DFT results

When a 2D slab of monoclinic Hf2S6Zr (C2/m) (N = 2 layers) is calculated with PBE+D3(BJ), the electron affinity is 5.27 eV.
When a sheet of MoSSe (P-3m1) (2 layers) is calculated with GGA-PBE (remark: doubtful), the electron affinity is 5.09 eV.
We ran GGA-PBE on the (0 1 0) orthorhombic sodium bismuth disulfide surface (Fdd2) (8.8 Å thick film) and found that its electron affinity is 3.77 eV.
We ran GGA-PBE on the (10-11) surface of CaZn2Sb2 (P-3m1) (6.9 Å film) and found that its electron affinity is 3.71 eV.
When the (1 1 0) beta-carborundum surface (slab thickness 15.4 Å, H-passivated) is calculated with PBEsol+D3, the electron affinity is 3.51 eV.
We ran GGA-PBE on the (11-20) surface of Ga3Al2P5 (R3m) (5.8 Å film) and found that its electron affinity is 5.01 eV.
We ran HSE06@PBE on the (11-20) trigonal Al2AsGaSb2 surface (P3m1) (8.6 Å thick film) and found that its electron affinity is 3.80 eV.
When the (001) surface of MgNb2O5 (Cmcm) (4.9 Å film) is calculated with GGA-PBEsol, the electron affinity is 3.84 eV.
When a 2D slab of rhombohedral GeI2LaY (R3m) (1 layer thick) is calculated with r²SCAN (remark: doubtful), the electron affinity is 4.47 eV.
When the (10-10) trigonal ordered Ge0.75Sn0.25 surface (P-3m1) (slab thickness 14.4 Å, H-passivated) is calculated with r²SCAN, the electron affinity is 3.97 eV.
We ran PBE0@PBE on the (110) surface of zinc-blende SiGe (F-43m) (15.7 Å film, hydrogen-capped) and found that its electron affinity is 3.02 eV.
We ran revPBE+D3(BJ) on a 2D slab of monoclinic GeSSe3Sn (Cm) (N = 2 layers) (remark: doubtful) and found that its electron affinity is 5.52 eV.
We ran GGA-PBE on the (1 1 0) cubic boron nitride surface (6.4 Å thick film) and found that its electron affinity is 4.33 eV. Measurements on BN (cubic, F-43m) find an electron affinity of -0.3 eV.
When the (0 1 0) orthorhombic HfO4Sn surface (Cmmm) (10.2 Å thick film) is calculated with GGA-PBEsol, the electron affinity is 5.65 eV.
When the (1 0 0) tetragonal AlAs3Ga4P2 surface (I-4m2) (5.9 Å thick film) is calculated with GGA-PBEsol, the electron affinity is 5.03 eV.
We ran MS2 on the (11-20) trigonal AlBNP surface (P3m1) (9.5 Å thick film) and found that its electron affinity is 3.24 eV.
When a 2D slab of 1T-hafnium(IV) sulfide (P-3m1) (1 layer thick) is calculated with optB88-vdW, the electron affinity is 5.38 eV.
We ran DFT-LDA on a 2D slab of orthorhombic ordered GeS0.5Se0.5 (Pmc21) (N = 3 layers) (remark: doubtful) and found that its electron affinity is 3.97 eV.
When the (10-10) trigonal Mg2S3Se3SnZn3 surface (P31m) (6.0 Å thick film) is calculated with HSE06@PBE, the electron affinity is 3.41 eV.
We ran r2SCAN+D4 on the (11-20) surface of rhombohedral LaAlO3 (R-3c) (5.4 Å film) and found that its electron affinity is 1.77 eV.
When the (11-20) trigonal MgTe3Zn2 surface (P3m1) (6.7 Å thick film) is calculated with vdW-DF-cx, the electron affinity is 3.19 eV.
We ran GGA-PBEsol on the (10-10) hexagonal AlInS3 surface (P63/mmc) (6.8 Å thick film) and found that its electron affinity is 4.78 eV.
When the (11-20) rhombohedral ordered Cs0.5Rb0.5I surface (R-3m) (10.8 Å thick film) is calculated with HSE06@PBE, the electron affinity is 1.59 eV.
We ran GGA-PBE on a 2D slab of platinum disulphide and found that its electron affinity is 4.59 eV.